First-principles data

crystal  symmetry  functional  result
ScTaFeRu  P4mm  DFT (r2SCAN)  magnon band width 257 meV; maximum magnon propagation speed 32 km/s
Zr2FeRu  P4/mmm, No. 123  DFT (r2SCAN)  magnon band width 369 meV; maximum magnon propagation speed 42 km/s
Ti2Co2Sn  Cmmm, No. 65  DFT (r2SCAN)  magnon band width 401 meV; maximum magnon propagation speed 73 km/s; minimum magnon velocity v_min 35 km/s
SrY12Co6  Im-3, No. 204  DFT (r2SCAN)  magnon band width 353 meV
Hf2Co2Si  Cmmm, No. 65  DFT (r2SCAN)  magnon band width 891 meV; maximum magnon propagation speed 170 km/s; minimum magnon velocity v_min 76 km/s
ZrFe  Pm-3m, No. 221  DFT (r2SCAN)  magnon band width 416 meV; maximum magnon propagation speed 65 km/s
SrLaMnWO6  I-4, No. 82  DFT (r2SCAN)  magnon band width 100 meV
quadruple perovskite AgCu3V4O12  -  DFT (r2SCAN)  magnon band width 497 meV
CrRh2O6  P-31m, No. 162  DFT (r2SCAN)  magnon band width 198 meV
Y2MgCo2  C2/c, No. 15  DFT (r2SCAN)  magnon band width 649 meV; maximum magnon propagation speed 78 km/s; minimum magnon velocity v_min 48 km/s
Sc5Co4Ru  P4/mmm, No. 123  DFT (r2SCAN)  magnon band width 506 meV; maximum magnon propagation speed 88 km/s; minimum magnon velocity v_min 37 km/s
V5Ru6Pd  Immm, No. 71  DFT (r2SCAN)  magnon band width 442 meV; spin wave stiffness parameter Dsw 1570 meV Å²; exchange stiffness 6.0 pJ/m